lithium titanium manganese oxide Li4Ti3Mn5O16 in Cm, #8 by r²SCAN → highest spin magnetic moment among all atomic sites 4.260 μB
Au2GeS3 in Cc, #9 by PBEsol → enthalpy of formation -0.1 eV atom⁻¹
CsBr in Fm-3m, on the lattice of CsCl by HSE06 → calculated electronic band gap 5.7 eV; vs experimental value: unstrained CsBr (Pm-3m): band gap = 7.3 eV
Ga4TeSeS2 in Fmm2, #42 by r²SCAN → cell parameter a 6.248 Å, cell parameter along the b axis 10.94 Å, c lattice constant 11.55 Å, density ρ 4.628 g/cm^3, average nearest-neighbor distance ⟨d_NN⟩ 2.530 Å
barium lutetium niobium oxide Ba2LuNbO6 in Fm-3m, #225 by PBE → ν (Hill average) 0.244, polycrystalline longitudinal sound velocity 6.050 km s⁻¹, shear sound speed (polycrystalline) 3.519 km s⁻¹, Debye temperature derived from elastic moduli 471.5 K
Mg6TeSeO12 in R-3, #148 by PBE0@PBE → calculated lowest direct bandgap 5.647 eV
WZ aluminum arsenide by CHGNet 0.3.0 (machine-learned potential) → E − E_ZB 4.12 meV per atom
Pb4C3Ge in Amm2, -1% biaxial strain in the (010) plane by PBEsol → calculated electronic band gap 0.0 eV